{"formula": "Ga₂Y", "sg": "P6/mmm, hexagonal", "case": "in the LaGa₂ lattice", "xc": "DFT-PBEsol", "mean distance to the nearest neighbour [Å]": 2.755, "mean distance from the Y site to its 12 nearest neighbours [Å]": 3.305}
{"formula": "In₂BiLaO₆", "sg": "R32, rhombohedral", "xc": "DFT-PBEsol", "volume [Å³ per atom]": 13.9}